formula	symmetry	theory	calculated band gap [eV]
MgBe₂H₆	C2/c, monoclinic	r²SCANh	5.98
FeCo₄Pt₂Ga	Amm2, orthorhombic	r2SCAN	0.00